When the CaIn2Ir4Ge4 (100) surface (I-42m) (10.3-Å-thick slab) is calculated with PBEsol, the work function Φ is 4.62 eV. We ran r2SCAN on the AgCuAu2Sn2 (001) surface (Immm) (6.8-Å-thick slab) (remark: doubtful) and found that its work function Φ is 4.43 eV. We ran PBEsol+SOC on a thin film exposing the (10-10) face of CoSn (thickness: approx. 10 Å) and found that its work function Φ is 4.32 eV. We ran HSE06 on a thin film exposing the (001) face of NiCu3 (~13 Å thick ({10-10} of the parent hexagonal lattice), outermost Cu replaced by Fe) and found that its work function Φ is 4.27 eV. We ran r2SCAN on the La2Sc2Sb2P (100) surface (I4/mmm) (9.6-Å-thick slab) and found that its work function Φ is 3.18 eV. We ran r2SCAN+rVV10 on the VCoSi (11-20) surface (R-3m) (3.7-Å-thick slab) (remark: doubtful: the cells may be in different spin or electronic states, so their differences needn't come from the stated change) and found that its work function Φ is 4.09 eV. When the (100) surface of NpFe2Si2 (I4/mmm) (7.8 Å film) is calculated with r2SCAN (remark: doubtful: the cell isn't fully relaxed), the work function Φ is 3.98 eV. When the ZrCuGeAs (100) surface (P4/nmm) (9.2-Å-thick slab) is calculated with r2SCAN, the work function Φ is 4.54 eV.